Simulation summary

formula & symmetry & case & method & result \\
\hline
HgPtCl6 & C2/m & - & rVV10 & mean atomic volume 24.9 A^3/atom \\
Pt$_{3}$CuAl$_{2}$ & P3m1, trigonal & +1.2% biaxial strain in the (0001) plane & LDA (VWN) & density of electronic states g(E) within roughly 0.2 eV on either side of the Fermi level 0.487 states/eV per atom \\
PNO & Cc, monoclinic & +1.5% biaxial strain in the (001) plane & DFT (r2SCAN) & a-axis lattice constant 6.647 Å; unit-cell parameter b 6.664 Å; c-axis length 4.617 Å; ρ$_{calc}$ 2.643 g/cm³; average distance from each atom to its closest neighbor 1.568 Å; distance from nitrogen to the closest atom in its first coordination shell 1.553 Å \\
Sc$_{4}$N$_{2}$O$_{3}$ & C2/m, monoclinic & - & DFT-PBEsol & G$_{H}$ 81.67 GPa; isotropic Young's modulus in the Voigt–Reuss–Hill (VRH) scheme 208.1 GPa; ν$_{VRH}$ 0.274; longitudinal wave speed c$_{L}$ in a polycrystal 8.233 km s⁻¹; polycrystalline transverse sound velocity 4.591 km s⁻¹ \\
ordered MoS$_{1.5}$Te$_{0.5}$ & Pm, monoclinic & - & rVV10 & orientationally averaged effective hole mass (harmonic average) 1.000 m₀; G$_{H}$ 30.01 GPa; isotropic Young's modulus in the Voigt–Reuss–Hill (VRH) scheme 75.08 GPa; ν$_{VRH}$ 0.251 \\
V3WSi2 & Fmm2 & - & DFT-PBEsol & longitudinal wave speed c$_{L}$ in a polycrystal 6.780 km s⁻¹; polycrystalline transverse sound velocity 3.734 km s⁻¹; elastic-constant Debye temperature T$_{D}$ 523.0 K \\
YScGe$_{2}$O$_{7}$ & C2, monoclinic & - & DFT (r2SCAN) & lowest q = 0 optical phonon frequency ν$_{opt}$ (minus sign if imaginary) 91.51 cm-1 \\
Cu6InGa & P-6m2 & - & DFT-PBEsol & density of electronic states g(E) within roughly 0.2 eV on either side of the Fermi level 0.311 states/eV per atom \\